Crystal & Space group & Case & Method & Remark & Result \\
\hline
H4 Si1 & I$\bar{4}$3m & -0.8% biaxial strain in the (111) plane & rVV10 & - & total energy per atom referenced to zero strain 0.081 meV atom⁻¹; mean biaxial stress (tension positive) -0.130 GPa \\
Fe3 Pd4 Pt1 & Pmmm & - & DFT-PBEsol & - & density 11.97 g/cc; nearest-neighbor distance averaged over all atoms 2.638 Å; a-axis length 2.700 Å; unit cell dimension b 5.356 Å; c-axis lattice parameter 7.560 Å; Pd-site bond length averaged over the 12 nearest neighbours 2.684 Å \\
Mg1 Nb1 O6 Sr2 & C2/m & - & v2-sregTM & - & DOS within ~0.2 eV of E$_{F}$ 0.620 states/eV per atom \\
Cr1 O3 Si1 & Pmma & - & SOGGA & not the ground state & electron effective mass m* 0.60 m₀ \\
RhMn & Pm-3m & - & MS2 & not the ground state; doubtful: the cell's symmetry or starting geometry may have kept it from a lower structure & formation enthalpy -0.22 eV atom⁻¹ \\
hexagonal ZnIn$_{2}$S$_{4}$ & P$\bar{3}$m1 & - & PBEsol+D3(BJ) & doubtful: it includes the strain energy of another functional's geometry & formation enthalpy -0.67 eV atom⁻¹ \\
HfTiZr4Si4 & P4/m & - & HSE03 & - & mean atomic volume 18.0 A^3/atom \\
Ta3NbMo2 & P4/mmm & - & DFT-PBEsol & - & mean atomic volume 16.7 A^3/atom \\